Computed values

hybrid DFT (HSE06) gives IrIn2 [Fm-3m] an E_f of -0.28 eV/atom.